metathesis reaction ZnCl2 + Al(C2H5)3 → Zn(C2H5)Cl + Al(C2H5)2Cl in the gas phase; ωB97X-D3(BJ); Zn–Cl interatomic distance for the bond that reacts in the first reactant: 2.08 angstrom; Mayer bond order of the reacting Zn-Cl bond in the first reactant: 1.10; Hirshfeld charge q_Zn in reactant 1: 0.56 e; Al–C bond length (reacting bond, second reactant): 1.96 angstrom; Mayer bond order of the reacting Al-C bond in the second reactant: 1.03; Hirshfeld charge at the Al center of the second reactant: 0.57 e
gaseous ZnCl(NHtBu); PBE0-D3(BJ); d(Zn-Cl), centre to ligand: 2.076 angstrom; d(Zn-N), centre to ligand: 1.796 angstrom; central Zn atomic charge from intrinsic atomic orbitals: 1.33 e; net Bader charge on the Zn center: 1.08 e
gaseous ZnCl(hmds)⁻, doublet, anion of: (bis(trimethylsilyl)amido)chlorozinc; ωB97X-D3(BJ); zinc–chlorine distance: 2.303 angstrom; zinc–nitrogen distance: 1.972 angstrom; angle subtended at Zn by Cl and N: 113 degrees
the gas-phase insertion ZnCl2 + SiCl2 → Zn(SiCl3)Cl; ωB97X-D3(BJ); Zn–Cl distance in the product (broken bond): 3.61 angstrom; Mayer bond order of the broken Zn-Cl bond in the product: 0.04; new Zn–Si bond length in the product: 2.33 angstrom; Mayer bond order of the product's new zinc–silicon bond: 0.90; new Si–Cl bond length in the product: 2.04 angstrom; Mayer bond order of the product's new silicon–chlorine bond: 1.19